First-principles data

compound & case & functional & remark & result \\
\hline
a-SiO₂ with an OH site density of 4.1 sites/nm² & reaction O-H* + MoO2Cl2 → O-MoO2Cl* + HCl at a full inhibitor layer of butanoic acid (bound by nPrCOOH + OH* → C4H7O2* + H2O; 3.4 per nm²), less one molecule per cell,, A = 1.45 nm², P = 10 Pa & transition-state theory on ωB97M-V//r2SCAN+rVV10 & not checked against measurements; one patch of a glass that a learned potential made; the slab has a lower form; with estimated vibrations & log₁₀ of the net reaction rate per surface site (s⁻¹) at 250 °C, side reactions ignored 2.3; log₁₀ of the net reaction rate per surface site (s⁻¹) at 400 °C, side reactions ignored 1.6; log₁₀ of the net reaction rate per surface site (s⁻¹) at 550 °C, side reactions ignored 1.2 \\
HCl/Y₂O₃(111) (bixbyite phase, coverage 0.5 nm⁻², clean starting surface) & surface unit cell of 1.94 nm² & r2SCAN+rVV10 & - & change in vacuum level on surface modification, aligned to the potential in the slab interior 0.05 eV \\